loellingite FeAs2 | GGA-PBEsol (remark: without LO-TO splitting) | top optical phonon 342 cm-1